DFT results

Within rev-vdW-DF2, cyclo-CH(SiCl₃)CHCHCHCH adsorbed on the Si/Ti-terminated Ti₅Si₃(0001) surface (remark: the program warned about an electronic state) is found to have a longest C-C bond length within the adsorbate of 1.54 Å. Within rev-vdW-DF2, CH₃N(CH₃)CH₂C(CH₃)O adsorbed on Al/Ni-terminated NiAl(110) precovered with 2.4 dmap per nm² (1.64 nm² cell, dmap: 1-dimethylamino-2-propoxide) (remark: the layer has a lower arrangement that the search missed) is found to have a longest C-C bond length within the adsorbate of 1.52 Å, a C-O bond length within the adsorbate of 1.22 Å and a longest C-N bond length within the adsorbate of 1.46 Å. Zr(CH3NCH2)(N(CH3)2)2Cp adsorbed on Al-terminated D023-ZrAl3(110) was studied in rev-vdW-DF2, where its longest C-C bond length within the adsorbate equals 1.42 Å. Ni(iPr-dad)2 adsorbed on Ni/Si-terminated NiSi(111) precovered with 2.6 H per nm² (1.54 nm² cell, iPr-dad: 1,4-diisopropyl-1,4-diazabutadiene) was studied in rev-vdW-DF2, where its longest C-C bond length within the adsorbate equals 1.53 Å, its longest Ni-N bond length within the adsorbate equals 1.89 Å and its longest C-N bond length within the adsorbate equals 1.47 Å.